{"formula": "KInP2S6", "sg": "Imm2", "xc": "r2SCAN", "average distance between K and its 13 nearest neighbours [Å]": 3.612}